DFT results

r²SCAN run on CuAgHPS₄ (#1) finished: formation energy = -0.3 eV per atom
r²SCAN run on BaSr₂IrO₆ (#12) finished: formation energy = -2.2 eV per atom